{"compound": "Ta2Ga3Al", "space_group": "C2/m", "method": "DFT (r2SCAN)", "energy of formation [eV per atom]": -0.18}